Simulation summary

- cubic Heusler Mn3Ge (Fm-3m): DFT-r2SCAN magnetic moment 1.80 μB/atom [experiment: Mn3Ge (D0_22, I4/mmm): saturation moment per atom 0.23 μB (298 K, composition Mn3.4Ge)]
- WCo2Si (Fm-3m): DFT-PBEsol magnetic moment 0.22 μB/atom
- Sr2TiTaSe6 (P4/mmm): DFT-PBE magnetic moment 0.02 μB/atom
- Li2NiZrO4 (C2/m), -2.4% strain applied along the [010] axis: DFT-r2SCAN magnetic moment 0.25 μB/atom
- Mg3CoSi2O8 (Pmc21): DFT-PBEsol magnetic moment 0.21 μB/atom
- BaScCoF7 (C2/c): DFT-r2SCAN magnetic moment 0.30 μB/atom
- K2MnSe2O6 (R-3m): PBE+U magnetic moment 0.00 μB/atom
- VFe2Co (P4/mmm), +1.5% strain applied along the [100] axis: DFT-PBE (remark: doubtful) magnetic moment 1.10 μB/atom